{"formula": "Bi24RuAs7S48", "sg": "P1", "xc": "r2SCAN+rVV10", "volume [Å³ per atom]": 25.2}
{"formula": "HfPd8", "sg": "I4/mmm", "xc": "r2SCAN", "bulk modulus [GPa]": 186}
{"formula": "PrSc11Al12N24", "sg": "Pm", "xc": "HSE06", "remark": "4f levels left out", "theoretical band gap with spin-orbit coupling [eV]": 3.94}
{"formula": "Mg2MnNb2O8", "sg": "C2/c", "xc": "HSE06", "theoretical least direct gap [eV]": 3.99, "density [g/cm³]": 4.69, "energy above competing phases [meV/atom]": 2}